1. ScGe2SbTe5 [#156]: rev-vdW-DF2 cell volume per atom 29.2 A^3/atom
2. C4H11NO2 [#14], at 3 GPa: r2SCAN+D3(BJ) (remark: doubtful: two programs disagree under rVV10) directionally averaged hole effective mass (harmonic mean) 1.294 m_e
3. Pd3Al5 [Pmmm]: MACE-MPA-0 (machine-learned potential) (remark: without LO-TO splitting) top zone-centre optical mode 329 1/cm
4. PtCo2SiGe [#38], at 6 GPa: v2-sregTM total magnetic moment per atom 0.00 Bohr magnetons per atom